At the PBE level, O6 Pb2 Ti1 Zr1 in #123 shows a formation energy of -2.3 eV/atom.
According to PBE, C2 Nb1 Si1 in #186 has a formation energy of 0.1 eV/atom.